DFT results

r2SCAN+rVV10 run on HfCaK₂Se₄ (No. 10) finished: splitting of the top two valence bands = 0.19 eV
r2SCAN+rVV10 run on tin(II) bromide (No. 176) finished: calculated direct band gap with SOC = 2.64 eV [experiment: SnBr2 (Pnma): band gap = 3.4 eV]